{"compound": "α-cristobalite SiO₂(101) surface with 4.9 single silanol groups per nm²", "system": "band of the Si-O stretch of O bonded to Si and Zr (one mode per cell) at the reacting site after the step O-SiMe3* + ZrCp(NMe2)3 → O-Zr(C5H5)(NMe2)2* + SiMe3(NMe2) (earlier: SiMe3(NMe2) binds at O-H and loses NMe2 as HNMe2), 1.6 nm² surface cell", "method": "r²SCAN+rVV10", "remark": "the product may have lower forms", "average length of the stretching bonds [Å]": 1.597, "Cartesian force constant of the bonded pair projected onto the bond axis [eV/Å²]": 27.8, "band composition (share of the assigned motion) [%]": 67}